AsCa2H (Cmcm), Bi on the Ca site (Bi_Ca) (12-fold site), substitution level 1/16; r2SCAN+rVV10+SOC (remark: doubtful: it includes the strain energy of another functional's geometry); substitution energy: 3.25 eV
AlB2-type manganese diboride, As on the Mn site (As_Mn), substitution level 1/8; HSE (remark: not the ground state; doubtful: it includes the strain energy of another functional's geometry); substitution energy: 2.44 eV
macedonite (lead titanate), Li on the Ti site (Li_Ti), substitution level 1/6; PET-OMAD-S+D3(BJ) (machine-learned potential) (remark: doubtful: it relaxed to a cell whose proportions differ from the given one's by over 8%); substitution energy: 7.62 eV
BiMnNa (P4/nmm), As on the Bi site (As_Bi), substitution level 1/8; r²SCAN; substitution energy: -0.82 eV
zinc thiogallate (ZnGa2S4) (P-42m), P on the S site (P_S), substitution level 1/16; HSE; substitution energy: 2.04 eV
Se10Sn3Ta2 (P-1), Bi on the Sn site (Bi_Sn) (site 1 of 2), substitution level 1/6; PET-OMat-S (machine-learned potential) (remark: doubtful: it includes the strain energy of another functional's geometry); substitution energy: 0.43 eV
CuHfZn (P31m), In on the Zn site (In_Zn), substitution level 1/9; PET-MAD-S 1.6 (machine-learned potential) (remark: doubtful: it relaxed to a cell whose proportions differ from the given one's by over 8%); substitution energy: 0.22 eV
NiAs-type PtSn (P6_3/mmc), Fe on the Pt site (Fe_Pt), substitution level 1/16; HSE; substitution energy: 1.73 eV
tungsten ditelluride (WTe2), S on the Te site (S_Te) in a sheet, substitution level 1/24; r²SCAN; substitution energy: -1.15 eV
strontium metasilicate (SrSiO3) (Pna2_1), Ge on the Si site (Ge_Si), substitution level 1/8; HSE; substitution energy: 3.75 eV
AlCu7 (Fm-3m), Pb on the Al site (Pb_Al), substitution level 1/4; LDA; substitution energy: 2.22 eV
SrSi2-type barium disilicide, Tl on the Si site (Tl_Si), substitution level 1/32; GGA-PBEsol (remark: doubtful); substitution energy: 0.87 eV